Relaxed structures from a DFT study of CH3CH(CH3)N adsorbed on Al/Cu-terminated η2-CuAl(001) (axes b < c < a)

They can include metastable forms and reference structures, such as a clean host or a free molecule. Learned potentials proposed many of the starting structures, and made any amorphous part.

A slab (Al60C3Cu55H7N), relaxed in rev-vdW-DF2 with the first 80 atoms held:
126
Lattice="11.861 0 0 -5.7262 10.3872 0 0 0 27.5" pbc="T T F"
Al 3.222 1.439 6
Cu 5.719 1.651 6.026
Al -0.295 3.516 6
Cu 2.202 3.728 6.026
Al 8.048 5.594 6
Cu -1.315 5.806 6.026
Al 4.531 7.671 6
Cu 7.028 7.883 6.026
Al 1.013 9.749 6
Cu 3.511 9.961 6.026
Al 8.217 1.863 6.053
Al 4.699 3.94 6.053
Al 1.182 6.018 6.053
Al -2.335 8.095 6.053
Al 6.008 10.173 6.053
Cu 1.074 1.818 7.314
Cu 9.417 3.895 7.314
Cu 5.9 5.973 7.314
Cu 2.382 8.05 7.314
Cu -1.135 10.128 7.314
Cu 10.333 1.429 7.399
Cu 6.815 3.507 7.399
Cu 3.298 5.584 7.399
Cu -0.219 7.662 7.399
Cu -3.737 9.739 7.399
Al 5.745 1.694 8.638
Al 2.228 3.772 8.638
Al -1.29 5.849 8.638
Al 7.054 7.926 8.638
Al 3.536 10.004 8.638
Al 2.954 0.985 8.86
Al -0.563 3.063 8.86
Al 7.78 5.14 8.86
Al 4.263 7.217 8.86
Al 0.745 9.295 8.86
Al 0.163 0.276 9.083
Al 8.507 2.353 9.083
Al 4.989 4.431 9.083
Al 1.472 6.508 9.083
Al -2.046 8.586 9.083
Cu 7.436 0.541 10.321
Cu 3.919 2.618 10.321
Cu 0.401 4.696 10.321
Cu -3.116 6.773 10.321
Cu 5.227 8.851 10.321
Cu 4.834 0.152 10.406
Cu 1.317 2.229 10.406
Cu -2.201 4.307 10.406
Cu 6.143 6.384 10.406
Cu 2.625 8.462 10.406
Al 9.552 0.107 11.668
Cu 0.189 0.319 11.694
Al 2.686 0.531 11.72
Al 6.035 2.185 11.668
Cu 8.532 2.397 11.694
Al -0.832 2.608 11.72
Al 2.517 4.262 11.668
Cu 5.015 4.474 11.694
Al 7.512 4.686 11.72
Al -1 6.34 11.668
Cu 1.497 6.551 11.694
Al 3.995 6.763 11.72
Al -4.518 8.417 11.668
Cu -2.02 8.629 11.694
Al 0.477 8.841 11.72
Cu 7.404 0.486 12.982
Cu 3.886 2.564 12.982
Cu 0.369 4.641 12.982
Cu -3.148 6.718 12.982
Cu 5.195 8.796 12.982
Cu 4.802 0.097 13.067
Cu 1.284 2.175 13.067
Cu -2.233 4.252 13.067
Cu 6.111 6.33 13.067
Cu 2.593 8.407 13.067
Al 0.214 0.362 14.305
Al 8.557 2.44 14.305
Al 5.04 4.517 14.305
Al 1.523 6.595 14.305
Al -1.995 8.672 14.305
Al 5.775 1.772 14.521
Al 2.267 3.839 14.534
Al -1.248 5.917 14.527
Al 7.101 7.985 14.532
Al 3.577 10.069 14.525
Al 2.988 1.033 14.755
Al -0.529 3.123 14.772
Al 7.81 5.189 14.753
Al 4.269 7.278 14.753
Al 0.796 9.345 14.785
Cu 10.261 1.299 16.09
Cu 6.738 3.369 16.07
Cu 3.225 5.445 16.07
Cu -0.293 7.522 16.059
Cu -3.806 9.599 16.072
Cu 7.692 0.979 16.151
Cu 4.179 3.049 16.178
Cu 0.653 5.112 16.194
Cu -2.853 7.204 16.176
Cu 5.505 9.283 16.167
Al 0.6 0.984 17.141
Al 8.925 3.069 17.141
Al 5.405 5.116 17.163
Al 1.83 7.096 17.197
Cu 4.409 7.344 17.231
Al -1.623 9.274 17.154
Cu 3.066 1.13 17.267
Al 5.54 1.326 17.331
Cu -0.468 3.213 17.288
Al 2.014 3.384 17.328
Cu 7.864 5.302 17.267
Al -1.516 5.469 17.321
Al 6.854 7.566 17.347
Cu 0.809 9.466 17.299
Al 3.394 9.737 17.289
N 2.487 8.45 18.338
C 2.518 8.392 19.826
H 1.239 6.627 19.953
H 3.423 7.825 20.116
H 0.373 8.182 20.089
H 3.523 10.316 20.054
H 7.467 0.007 20.151
C 1.298 7.649 20.365
C 2.623 9.793 20.424
H 1.34 7.565 21.461
H 2.692 9.749 21.521

A slab (Al60C3Cu55H7N), relaxed in rev-vdW-DF2 with the first 80 atoms held:
126
Lattice="11.861 0 0 -5.7262 10.3872 0 0 0 27.5" pbc="T T F"
Al 3.222 1.439 6
Cu 5.719 1.651 6.026
Al -0.295 3.516 6
Cu 2.202 3.728 6.026
Al 8.048 5.594 6
Cu -1.315 5.806 6.026
Al 4.531 7.671 6
Cu 7.028 7.883 6.026
Al 1.013 9.749 6
Cu 3.511 9.961 6.026
Al 8.217 1.863 6.053
Al 4.699 3.94 6.053
Al 1.182 6.018 6.053
Al -2.335 8.095 6.053
Al 6.008 10.173 6.053
Cu 1.074 1.818 7.314
Cu 9.417 3.895 7.314
Cu 5.9 5.973 7.314
Cu 2.382 8.05 7.314
Cu -1.135 10.128 7.314
Cu 10.333 1.429 7.399
Cu 6.815 3.507 7.399
Cu 3.298 5.584 7.399
Cu -0.219 7.662 7.399
Cu -3.737 9.739 7.399
Al 5.745 1.694 8.638
Al 2.228 3.772 8.638
Al -1.29 5.849 8.638
Al 7.054 7.926 8.638
Al 3.536 10.004 8.638
Al 2.954 0.985 8.86
Al -0.563 3.063 8.86
Al 7.78 5.14 8.86
Al 4.263 7.217 8.86
Al 0.745 9.295 8.86
Al 0.163 0.276 9.083
Al 8.507 2.353 9.083
Al 4.989 4.431 9.083
Al 1.472 6.508 9.083
Al -2.046 8.586 9.083
Cu 7.436 0.541 10.321
Cu 3.919 2.618 10.321
Cu 0.401 4.696 10.321
Cu -3.116 6.773 10.321
Cu 5.227 8.851 10.321
Cu 4.834 0.152 10.406
Cu 1.317 2.229 10.406
Cu -2.201 4.307 10.406
Cu 6.143 6.384 10.406
Cu 2.625 8.462 10.406
Al 9.552 0.107 11.668
Cu 0.189 0.319 11.694
Al 2.686 0.531 11.72
Al 6.035 2.185 11.668
Cu 8.532 2.397 11.694
Al -0.832 2.608 11.72
Al 2.517 4.262 11.668
Cu 5.015 4.474 11.694
Al 7.512 4.686 11.72
Al -1 6.34 11.668
Cu 1.497 6.551 11.694
Al 3.995 6.763 11.72
Al -4.518 8.417 11.668
Cu -2.02 8.629 11.694
Al 0.477 8.841 11.72
Cu 7.404 0.486 12.982
Cu 3.886 2.564 12.982
Cu 0.369 4.641 12.982
Cu -3.148 6.718 12.982
Cu 5.195 8.796 12.982
Cu 4.802 0.097 13.067
Cu 1.284 2.175 13.067
Cu -2.233 4.252 13.067
Cu 6.111 6.33 13.067
Cu 2.593 8.407 13.067
Al 0.214 0.362 14.305
Al 8.557 2.44 14.305
Al 5.04 4.517 14.305
Al 1.523 6.595 14.305
Al -1.995 8.672 14.305
Al 5.785 1.762 14.534
Al 2.27 3.839 14.527
Al -1.242 5.908 14.532
Al 7.095 7.992 14.524
Al 3.566 10.081 14.522
Al 2.989 1.046 14.772
Al -0.534 3.111 14.753
Al 7.787 5.201 14.753
Al 4.313 7.267 14.785
Al 0.779 9.343 14.755
Cu 10.255 1.292 16.07
Cu 6.742 3.367 16.07
Cu 3.224 5.444 16.058
Cu -0.288 7.522 16.072
Cu -3.808 9.609 16.089
Cu 7.697 0.972 16.179
Cu 4.17 3.035 16.194
Cu 0.665 5.126 16.176
Cu -2.839 7.205 16.167
Cu 5.483 9.289 16.151
Al 0.581 0.991 17.142
Al -1.608 9.294 17.141
Al 8.922 3.039 17.163
Al 5.347 5.018 17.196
Cu 7.925 5.266 17.232
Al 1.894 7.197 17.154
Cu 3.049 1.135 17.288
Al 5.531 1.306 17.328
Cu -0.479 3.224 17.267
Al 2.002 3.392 17.321
Al -1.49 5.489 17.347
Cu 4.326 7.389 17.298
Al 6.912 7.659 17.289
Cu 0.857 9.44 17.267
Al 3.331 9.636 17.331
N 6.007 6.37 18.337
C 6.038 6.312 19.826
H 4.748 4.554 19.952
H 6.94 5.739 20.114
H 3.892 6.116 20.09
H 7.055 8.23 20.053
H 5.274 8.318 20.15
C 4.814 5.577 20.364
C 6.152 7.711 20.423
H 4.857 5.492 21.461
H 6.222 7.667 21.52

A slab (Al60C3Cu55H7N), relaxed in rev-vdW-DF2 with the first 80 atoms held:
126
Lattice="11.861 0 0 -5.7262 10.3872 0 0 0 27.5" pbc="T T F"
Al 3.222 1.439 6
Cu 5.719 1.651 6.026
Al -0.295 3.516 6
Cu 2.202 3.728 6.026
Al 8.048 5.594 6
Cu -1.315 5.806 6.026
Al 4.531 7.671 6
Cu 7.028 7.883 6.026
Al 1.013 9.749 6
Cu 3.511 9.961 6.026
Al 8.217 1.863 6.053
Al 4.699 3.94 6.053
Al 1.182 6.018 6.053
Al -2.335 8.095 6.053
Al 6.008 10.173 6.053
Cu 1.074 1.818 7.314
Cu 9.417 3.895 7.314
Cu 5.9 5.973 7.314
Cu 2.382 8.05 7.314
Cu -1.135 10.128 7.314
Cu 10.333 1.429 7.399
Cu 6.815 3.507 7.399
Cu 3.298 5.584 7.399
Cu -0.219 7.662 7.399
Cu -3.737 9.739 7.399
Al 5.745 1.694 8.638
Al 2.228 3.772 8.638
Al -1.29 5.849 8.638
Al 7.054 7.926 8.638
Al 3.536 10.004 8.638
Al 2.954 0.985 8.86
Al -0.563 3.063 8.86
Al 7.78 5.14 8.86
Al 4.263 7.217 8.86
Al 0.745 9.295 8.86
Al 0.163 0.276 9.083
Al 8.507 2.353 9.083
Al 4.989 4.431 9.083
Al 1.472 6.508 9.083
Al -2.046 8.586 9.083
Cu 7.436 0.541 10.321
Cu 3.919 2.618 10.321
Cu 0.401 4.696 10.321
Cu -3.116 6.773 10.321
Cu 5.227 8.851 10.321
Cu 4.834 0.152 10.406
Cu 1.317 2.229 10.406
Cu -2.201 4.307 10.406
Cu 6.143 6.384 10.406
Cu 2.625 8.462 10.406
Al 9.552 0.107 11.668
Cu 0.189 0.319 11.694
Al 2.686 0.531 11.72
Al 6.035 2.185 11.668
Cu 8.532 2.397 11.694
Al -0.832 2.608 11.72
Al 2.517 4.262 11.668
Cu 5.015 4.474 11.694
Al 7.512 4.686 11.72
Al -1 6.34 11.668
Cu 1.497 6.551 11.694
Al 3.995 6.763 11.72
Al -4.518 8.417 11.668
Cu -2.02 8.629 11.694
Al 0.477 8.841 11.72
Cu 7.404 0.486 12.982
Cu 3.886 2.564 12.982
Cu 0.369 4.641 12.982
Cu -3.148 6.718 12.982
Cu 5.195 8.796 12.982
Cu 4.802 0.097 13.067
Cu 1.284 2.175 13.067
Cu -2.233 4.252 13.067
Cu 6.111 6.33 13.067
Cu 2.593 8.407 13.067
Al 0.214 0.362 14.305
Al 8.557 2.44 14.305
Al 5.04 4.517 14.305
Al 1.523 6.595 14.305
Al -1.995 8.672 14.305
Al 5.785 1.762 14.533
Al 2.281 3.835 14.522
Al -1.252 5.917 14.524
Al 7.082 7.998 14.531
Al 3.575 10.074 14.527
Al 2.98 1.038 14.755
Al -0.545 3.131 14.786
Al 7.83 5.176 14.754
Al 4.291 7.267 14.753
Al 0.782 9.355 14.772
Cu 10.246 1.297 16.06
Cu 6.729 3.375 16.069
Cu 3.215 5.45 16.071
Cu -0.299 7.537 16.089
Cu -3.827 9.611 16.072
Cu 7.679 0.962 16.194
Cu 4.17 3.055 16.179
Cu 0.661 5.131 16.152
Cu -2.873 7.225 16.165
Cu 5.477 9.29 16.177
Al 1.896 7.22 17.141
Al -1.637 9.311 17.141
Al 0.561 0.98 17.156
Al 8.847 2.95 17.196
Al 5.39 5.126 17.163
Cu 7.822 5.327 17.233
Cu 3.026 1.153 17.267
Al 5.508 1.32 17.328
Cu -0.447 3.202 17.3
Al 2.003 3.415 17.332
Al -1.454 5.599 17.288
Cu 4.364 7.369 17.267
Al 6.835 7.577 17.346
Cu 0.831 9.451 17.288
Al 3.312 9.623 17.322
N -2.16 4.191 18.335
C -2.237 4.199 19.823
H 8.66 2.244 19.95
H 10.44 2.207 20.102
H 8.697 4.735 20.103
H -1.01 5.989 20.051
H -0.107 4.451 20.161
C 9.533 2.776 20.367
C -1.054 4.951 20.426
H 9.429 2.779 21.462
H -1.133 4.996 21.522

A slab (Al60C3Cu55H7N), relaxed in rev-vdW-DF2 with the first 80 atoms held:
126
Lattice="11.861 0 0 -5.7262 10.3872 0 0 0 27.5" pbc="T T F"
Al 3.222 1.439 6
Cu 5.719 1.651 6.026
Al -0.295 3.516 6
Cu 2.202 3.728 6.026
Al 8.048 5.594 6
Cu -1.315 5.806 6.026
Al 4.531 7.671 6
Cu 7.028 7.883 6.026
Al 1.013 9.749 6
Cu 3.511 9.961 6.026
Al 8.217 1.863 6.053
Al 4.699 3.94 6.053
Al 1.182 6.018 6.053
Al -2.335 8.095 6.053
Al 6.008 10.173 6.053
Cu 1.074 1.818 7.314
Cu 9.417 3.895 7.314
Cu 5.9 5.973 7.314
Cu 2.382 8.05 7.314
Cu -1.135 10.128 7.314
Cu 10.333 1.429 7.399
Cu 6.815 3.507 7.399
Cu 3.298 5.584 7.399
Cu -0.219 7.662 7.399
Cu -3.737 9.739 7.399
Al 5.745 1.694 8.638
Al 2.228 3.772 8.638
Al -1.29 5.849 8.638
Al 7.054 7.926 8.638
Al 3.536 10.004 8.638
Al 2.954 0.985 8.86
Al -0.563 3.063 8.86
Al 7.78 5.14 8.86
Al 4.263 7.217 8.86
Al 0.745 9.295 8.86
Al 0.163 0.276 9.083
Al 8.507 2.353 9.083
Al 4.989 4.431 9.083
Al 1.472 6.508 9.083
Al -2.046 8.586 9.083
Cu 7.436 0.541 10.321
Cu 3.919 2.618 10.321
Cu 0.401 4.696 10.321
Cu -3.116 6.773 10.321
Cu 5.227 8.851 10.321
Cu 4.834 0.152 10.406
Cu 1.317 2.229 10.406
Cu -2.201 4.307 10.406
Cu 6.143 6.384 10.406
Cu 2.625 8.462 10.406
Al 9.552 0.107 11.668
Cu 0.189 0.319 11.694
Al 2.686 0.531 11.72
Al 6.035 2.185 11.668
Cu 8.532 2.397 11.694
Al -0.832 2.608 11.72
Al 2.517 4.262 11.668
Cu 5.015 4.474 11.694
Al 7.512 4.686 11.72
Al -1 6.34 11.668
Cu 1.497 6.551 11.694
Al 3.995 6.763 11.72
Al -4.518 8.417 11.668
Cu -2.02 8.629 11.694
Al 0.477 8.841 11.72
Cu 7.404 0.486 12.982
Cu 3.886 2.564 12.982
Cu 0.369 4.641 12.982
Cu -3.148 6.718 12.982
Cu 5.195 8.796 12.982
Cu 4.802 0.097 13.067
Cu 1.284 2.175 13.067
Cu -2.233 4.252 13.067
Cu 6.111 6.33 13.067
Cu 2.593 8.407 13.067
Al 0.214 0.362 14.305
Al 8.557 2.44 14.305
Al 5.04 4.517 14.305
Al 1.523 6.595 14.305
Al -1.995 8.672 14.305
Al 5.798 1.758 14.521
Al 2.265 3.839 14.525
Al -1.261 5.92 14.532
Al 7.093 7.996 14.527
Al 3.576 10.071 14.534
Al 2.973 1.054 14.785
Al -0.514 3.098 14.753
Al 7.809 5.189 14.753
Al 4.299 7.277 14.772
Al 0.771 9.348 14.755
Cu 10.246 1.298 16.07
Cu 6.732 3.373 16.07
Cu 3.219 5.459 16.09
Cu -0.309 7.534 16.072
Cu -3.824 9.607 16.058
Cu 7.687 0.977 16.178
Cu 4.179 3.054 16.151
Cu 0.646 5.147 16.167
Cu -2.866 7.212 16.176
Cu 5.47 9.272 16.194
Al 5.414 5.142 17.142
Al 1.881 7.233 17.141
Al 0.504 0.873 17.196
Al 8.906 3.049 17.163
Cu -0.523 3.251 17.232
Al -1.647 9.289 17.154
Cu 3.073 1.123 17.299
Al 5.522 1.337 17.331
Al 2.062 3.519 17.29
Cu 7.881 5.292 17.267
Al -1.509 5.5 17.347
Cu 4.348 7.373 17.288
Al 6.83 7.545 17.321
Cu 0.818 9.463 17.267
Al 3.3 9.63 17.328
N 1.371 2.103 18.337
C 1.303 2.1 19.826
H 0.375 0.128 19.948
H 2.155 0.121 20.088
H 0.369 2.619 20.114
H 2.503 3.909 20.056
H 3.431 2.385 20.153
C 1.241 0.673 20.362
C 2.478 2.868 20.425
H 1.144 0.668 21.458
H 2.405 2.906 21.522

A slab (Al60C3Cu55H7N), relaxed in rev-vdW-DF2 with the first 80 atoms held:
126
Lattice="11.861 0 0 -5.7262 10.3872 0 0 0 27.5" pbc="T T F"
Al 3.222 1.439 6
Cu 5.719 1.651 6.026
Al -0.295 3.516 6
Cu 2.202 3.728 6.026
Al 8.048 5.594 6
Cu -1.315 5.806 6.026
Al 4.531 7.671 6
Cu 7.028 7.883 6.026
Al 1.013 9.749 6
Cu 3.511 9.961 6.026
Al 8.217 1.863 6.053
Al 4.699 3.94 6.053
Al 1.182 6.018 6.053
Al -2.335 8.095 6.053
Al 6.008 10.173 6.053
Cu 1.074 1.818 7.314
Cu 9.417 3.895 7.314
Cu 5.9 5.973 7.314
Cu 2.382 8.05 7.314
Cu -1.135 10.128 7.314
Cu 10.333 1.429 7.399
Cu 6.815 3.507 7.399
Cu 3.298 5.584 7.399
Cu -0.219 7.662 7.399
Cu -3.737 9.739 7.399
Al 5.745 1.694 8.638
Al 2.228 3.772 8.638
Al -1.29 5.849 8.638
Al 7.054 7.926 8.638
Al 3.536 10.004 8.638
Al 2.954 0.985 8.86
Al -0.563 3.063 8.86
Al 7.78 5.14 8.86
Al 4.263 7.217 8.86
Al 0.745 9.295 8.86
Al 0.163 0.276 9.083
Al 8.507 2.353 9.083
Al 4.989 4.431 9.083
Al 1.472 6.508 9.083
Al -2.046 8.586 9.083
Cu 7.436 0.541 10.321
Cu 3.919 2.618 10.321
Cu 0.401 4.696 10.321
Cu -3.116 6.773 10.321
Cu 5.227 8.851 10.321
Cu 4.834 0.152 10.406
Cu 1.317 2.229 10.406
Cu -2.201 4.307 10.406
Cu 6.143 6.384 10.406
Cu 2.625 8.462 10.406
Al 9.552 0.107 11.668
Cu 0.189 0.319 11.694
Al 2.686 0.531 11.72
Al 6.035 2.185 11.668
Cu 8.532 2.397 11.694
Al -0.832 2.608 11.72
Al 2.517 4.262 11.668
Cu 5.015 4.474 11.694
Al 7.512 4.686 11.72
Al -1 6.34 11.668
Cu 1.497 6.551 11.694
Al 3.995 6.763 11.72
Al -4.518 8.417 11.668
Cu -2.02 8.629 11.694
Al 0.477 8.841 11.72
Cu 7.404 0.486 12.982
Cu 3.886 2.564 12.982
Cu 0.369 4.641 12.982
Cu -3.148 6.718 12.982
Cu 5.195 8.796 12.982
Cu 4.802 0.097 13.067
Cu 1.284 2.175 13.067
Cu -2.233 4.252 13.067
Cu 6.111 6.33 13.067
Cu 2.593 8.407 13.067
Al 0.214 0.362 14.305
Al 8.557 2.44 14.305
Al 5.04 4.517 14.305
Al 1.523 6.595 14.305
Al -1.995 8.672 14.305
Al 5.784 1.758 14.529
Al 2.257 3.844 14.528
Al -1.253 5.921 14.527
Al 7.095 7.995 14.535
Al 3.588 10.067 14.523
Al 3.004 1.019 14.755
Al -0.532 3.112 14.753
Al 7.817 5.202 14.773
Al 4.29 7.27 14.755
Al 0.765 9.359 14.775
Cu 10.246 1.299 16.067
Cu 6.733 3.384 16.09
Cu 3.205 5.458 16.071
Cu -0.313 7.532 16.059
Cu -3.824 9.61 16.073
Cu 7.696 0.981 16.155
Cu 4.16 3.069 16.169
Cu 0.644 5.137 16.171
Cu -2.873 7.204 16.201
Cu 5.474 9.29 16.179
Al 8.925 3.066 17.146
Al 5.394 5.158 17.141
Al 0.554 0.975 17.159
Cu 2.984 1.177 17.233
Al 1.867 7.212 17.152
Al -1.7 9.206 17.203
Al 5.579 1.447 17.3
Cu -0.47 3.219 17.267
Al 2 3.428 17.336
Cu 7.863 5.3 17.287
Al -1.518 5.472 17.32
Cu 4.331 7.388 17.267
Al 6.812 7.554 17.327
Cu 0.863 9.433 17.277
Al 3.31 9.651 17.336
N 4.94 0.016 18.354
C -0.75 10.329 19.841
H -0.589 8.156 19.892
H -2.262 8.779 20.035
H 3.087 0.969 20.149
H 6.029 0.082 20.155
H 4.501 2.05 20.15
C -1.21 8.956 20.324
C 4.14 1.058 20.465
H -1.151 8.881 21.42
H 4.182 1.01 21.564
